Simulation summary

Calculations on ZnCu2Y2 in Immm, no. 71 with r2SCAN meta-GGA yield an unscreened plasma energy of the conduction electrons of 4.10 eV, a minimum unscreened plasma energy over polarizations of 3.49 eV, an energy of the lowest-lying plasmon of 12.89 eV, a plasmonic figure of merit −ε′/ε″ at 633 nm of 0.92, a percentage of solar radiation absorbed by an opaque slab of 33 % and a T_vis of a 10 nm film of 35 %.